DFT results

| Crystal | System | Theory | Remark | Change in forward barrier height due to zero-point energy, for hydrogen [eV] | ZPE correction to the forward barrier (D) [eV] | ΔZPE‡_rev (H) [eV] | ΔZPE‡_rev (D) [eV] | Reaction ZPE change, products minus reactants, with ¹H [eV] | Zero-point energy contribution to ΔE of reaction, with deuterium [eV] |
|---|---|---|---|---|---|---|---|---|---|
| nitrogen vacancy near the Si₃N₄/Si(001) interface | 0.5 Å into the Si from interface 2, total charge +2, reaction: H in the N vacancy → the vacancy + H on a nearby anion | r2SCAN | one path at one site in one model; more than one step, with one saddle converged; only H's modes are counted; not checked against measurements | -0.028 | -0.020 | -0.141 | -0.099 | 0.112 | 0.079 |
| near-interface Si dangling bond with three O neighbours in SiO₂/Si(001) (model 3) | 3.6 Å into the amorphous SiO2 from interface 2, total charge 0, reaction: Si-H + NH3 → Si-NH2 + H2 | r2SCAN | one path at one site in one model; the reactants have a lower arrangement; the products have a lower arrangement; only H's modes are counted; not checked against measurements | -0.178 | -0.126 | 0.009 | 0.007 | -0.187 | -0.132 |
| regular Si–Si bond near the relaxed Si₀.₅Ge₀.₅(001)/SiO₂ interface | 0.7 Å into the Si0.5Ge0.5 from interface 2, total charge +1, reaction: Si-H-Si → Si-Si + H on a nearby anion | r2SCAN | one path at one site in one model; the products have a lower arrangement; only H's modes are counted; not checked against measurements | -0.078 | -0.055 | -0.169 | -0.120 | 0.092 | 0.065 |